DFT results

crystal  case  theory  remark  result
a free-standing (110) film of 3 cation layers cut from cubic (Fm-3m) ZrO2  bare, held to its symmetry  one-shot HSE06 on r2SCAN+rVV10 orbitals and geometries  not checked against measurements; keeps its phase only while its symmetry is held  surface energy (mean of both faces) 1.75 J/m²; energy relative to the bulk monoclinic (P21/c) phase 1502.7 meV per cation
a free-standing (010) film of 8 cation layers cut from polar orthorhombic (Pca21) HfO2  polar axis c, with 2 H2O taken up on each face per 26 Å² cell  PBEsol on r2SCAN+rVV10 geometries  the same calculation in r2SCAN+rVV10 missed its lab check  surface energy (mean of both faces, relative to the crystal and free H2O at 0 K) -0.20 J/m²; energy change from the bare film (per H2O taken up, negative if favorable) -1.737 eV